crystal; space group; case; method; remark; result
YCo₂NiB; P4/mmm; -; PET-OMat-S (machine-learned potential); without LO-TO splitting; highest optical phonon frequency at Γ 590 cm-1
Y₄As₃S; Cmmm; -; r²SCAN; -; "density 5.336 g cm⁻³; average nearest-neighbor distance ⟨dNN⟩ 2.873 Å; a-axis length 8.137 Å; lattice constant b 11.50 Å; c-axis length 4.073 Å; avg. distance from Y to its 6 NNs 2.878 Å"
ordered ZrHfSi₀.₂₅Ge₀.₇₅; I4mm; lattice fixed to that of Zr₄Ti₄SiGe₃; TM; -; calculated Eg 0.00 eV
Hf₂TiPt₉; P3̄m1; -; PBEsol; -; calculated Eg 0.00 eV